Simulation summary

AlIr₂Si₂ [P-3m1] / PBEsol / lattice constant a 4.126 Å / lattice constant c 4.975 Å / density 10.59 g/cm³ / mean distance to the nearest neighbour 2.408 Å / shortest distance between two atoms 2.375 Å
AlGaInAs₃ [P1], neutral V_As (site 1 of 6), 24-atom cell, from the pure elements / PBE+D3 (remark: doubtful: it includes the strain energy of another functional's geometry) / formation energy 2.85 eV
VScSi₄ [F222] / PBE / lattice constant a 4.849 Å / lattice constant b 8.334 Å / lattice constant c 8.643 Å / density 3.960 g/cm³ / mean distance to the nearest neighbour 2.561 Å / shortest distance between two atoms 2.547 Å
Ta4Nb2C2N [P1] / PBEsol / volume 13.5 Å³/atom
ordered Ba₀.₅Sr₀.₅Cl₂ [P4/mmm], (101) surface plane, 8.2 Å film / PBEsol+D3 / ionization potential 6.90 eV
CoRuSi₂ [P2₁], (100) surface plane, 4.6 Å film / PET-OMat-S (machine-learned potential) / surface energy 2.41 J/m2
InSe [Pnnm], (001) surface, 4.1 Å film / PBEsol / ionization potential 5.38 eV
FeB-type NiY [Pnma], La_Y, 1 in 16 / SevenNet-0 (machine-learned potential) / substitution energy 0.27 eV
AlIn₂P₂As [P3m1], (11-20) surface plane, 4.2 Å film / r2SCAN+D3(BJ) / electron affinity 3.58 eV
MnWO4 [P2/c], (001) surface, 10.0 Å film / PBE / electron affinity 4.26 eV
ordered Sb₂Se₁.₂₅S₁.₇₅ [Pm] / PBE+D3(BJ) / formation energy -0.33 eV/atom
ordered AlP₀.₂As₀.₈ [R3m], (11-20) surface plane, 8.0 Å film / PBE / surface energy 0.72 J/m2
SnPb₃SeTe₃ [P4/mmm], (110) surface plane, 12.9 Å film / PBE / electron affinity 3.69 eV
ReMoS₄ [Pm], atomically thin sheet, 4 layers / LDA / calculated band gap 0.00 eV
Sn₄Pt [Ccce], (001) surface plane, 6.4 Å film / PET-MAD-S 1.6 (machine-learned potential) / surface energy 0.62 J/m2
NiCoB₂ [Amm2], (010) surface plane, 8.8 Å film / PBE / density of states within about 0.2 eV of the Fermi level 0.531 states/eV per atom